{"compound": "Mg3N3W(001) surface", "space_group": "Cmcm", "system": "slab thickness = 8.9 Å", "method": "vdW-DF-cx", "density of electronic states g(E) within roughly 0.2 eV on either side of the Fermi level [states/eV per atom]": 0.259}
{"compound": "Al3Nb4", "space_group": "Cmmm", "system": "zinc atom occupying an aluminum lattice site, 1/12 substitution", "method": "SCAN+rVV10", "remark": "doubtful: it includes the strain energy of another functional's geometry", "substitution energy [eV]": 0.0}
{"compound": "CaMg2Pd9", "space_group": "P4/mmm", "system": "neutral Pd vacancy (site 2 of 4), 24-atom cell", "method": "DFT-PBEsol", "density of electronic states g(E) within roughly 0.4 eV on either side of the Fermi level [states/eV per atom]": 0.774}
{"compound": "Mg5SrZn2", "space_group": "Immm", "system": "silver atom occupying a magnesium lattice site (10-fold site), 1/15 substitution", "method": "DFT-HSE06", "density of electronic states g(E) within roughly 0.4 eV on either side of the Fermi level [states/eV per atom]": 0.418}
{"compound": "BaPt3As", "space_group": "Cmcm", "system": "(110) surface, 10.9 Å film", "method": "DFT-PBEsol", "E_surf [J m-2]": 0.9}
{"compound": "Rh5Ta4", "system": "slab cut parallel to the (100) plane, approximately 8 Å thick, {110} in cubic notation, with ruthenium replacing the outermost rhodium", "method": "DFT (LDA)", "density of electronic states g(E) within roughly 0.2 eV on either side of the Fermi level [states/eV per atom]": 0.885}
{"compound": "bismuthinite (Bi2S3)", "space_group": "Pnma", "measured": "formation enthalpy = -143.1 kJ/mol (orthorhombic, 298 K)", "method": "r2SCAN+D3(BJ)", "formation energy per atom [eV/atom]": -0.5}
{"compound": "Bi2SiSnTe6", "space_group": "P31m", "method": "DFT-HSE06", "computed bandgap energy [eV]": 0.8}
{"compound": "diamond cubic Si", "space_group": "Fd-3m", "system": "(311) surface, 9.8 Å film, hydrogen-capped", "method": "LAK", "remark": "doubtful: it includes the strain energy of another functional's geometry", "excess energy per unit surface area vs. the bulk and free H2 molecules [J m-2]": 0.256}
{"compound": "NaP2S6Y", "space_group": "P-1", "method": "r2SCAN50", "computed widest band gap in the vicinity of the Fermi level [eV]": 6.163, "computed ε(lowest unoccupied) − ε(highest occupied) [eV]": 6.163}
{"compound": "B2BaRh2(101) surface", "space_group": "I4/mmm", "system": "slab thickness = 11.0 Å", "method": "rev-vdW-DF2", "remark": "doubtful", "workfunction [eV]": 4.0}
{"compound": "AsBa2SbZn(010) surface", "space_group": "P21/m", "system": "slab thickness = 11.5 Å", "method": "r2SCAN+SOC", "remark": "doubtful: it includes the strain energy of another functional's geometry", "E_surf [J m-2]": 0.7}